First-principles data

crystal  space group  theory  result
Lu2InGa  P4/mmm  r²SCAN  volume 22.8 Å³ per atom
Pt₅Ga₃  Pbam, no. 55  HSE06  density of states within about 0.4 eV of the Fermi level 0.232 states/eV per atom